First-principles data

| Crystal | Space group | Method | Theoretical band gap [eV] |
|---|---|---|---|
| Cd2HgZnS4 | P3m1 | DFT-HSE06 | 1.6 |